DFT results

| Compound | Symmetry | Case | Method | Result | measured |
|---|---|---|---|---|---|
| Mo2IrRh | P4/mmm, #123 | - | PBEsol | volume per atom 14.4 Å^3/atom | - |
| Y2PtTe | R3m, #160 | - | r2SCAN | volumetric mass density 7.586 g/cm³; ⟨dNN⟩ 2.932 Å; unit-cell edge length a 4.191 Å; lattice constant c 21.61 Å; average Pt-site bond length (6 nearest neighbors) 2.842 Å | - |
| TiSe2 | P4_2/mnm, #136 | - | r2SCAN | volumetric mass density 5.008 g/cm³; ⟨dNN⟩ 2.492 Å; unit-cell edge length a 6.184 Å; lattice constant c 3.568 Å; average Se-site bond length (3 nearest neighbors) 2.539 Å | TiSe2 (hexagonal, P-3m1): density = 5.26 g/cm³ |
| Cd2YSi2 | I4/mmm, #139 | - | PBEsol | volume per atom 20.0 Å^3/atom | - |
| In2Si2O7 | C2/m | -0.8% uniaxial strain along [010] | r2SCANh | computed lowest direct band-gap energy E_dir 4.589 eV | - |
| Al2ZnSnN4 | Pm, #6 | - | MACE-MPA-0+D3(BJ) (machine-learned potential) | enthalpy of formation -0.76 eV per atom | - |
| CaMgZn2Cd | I-4m2, #119 | - | r2SCAN | electronic density of states near the Fermi level (within about 0.2 eV) 0.485 states/eV per atom | - |
| Cd4Co | I4/m, #87 | - | r2SCAN | wavenumber of the lowest-lying optical phonon at the Brillouin zone centre (negative if imaginary) 39.24 cm^-1 | - |
| Hf3ZrN3 | R3m | - | HSEsol | computed E_gap 0.00 eV | - |
| LaGaAl | P-6m2, #187 | - | LDA | enthalpy of formation -0.64 eV per atom | - |
| D03 Fe3Ge | - | uniaxially strained by +1.2% along [111] | MACE-MPA-0 (machine-learned potential) | E_strain 1.507 meV atom⁻¹; axial stress under uniaxial loading (tensile positive) 3.316 GPa | - |
| ScCo3B | Pm-3m, #221 | - | MACE-MPA-0 (machine-learned potential) | aggregate compressional wave velocity VP 6.520 km s⁻¹; transverse elastic wave velocity in the polycrystal 3.526 km s⁻¹; θD from the mean sound velocity 517.4 K | - |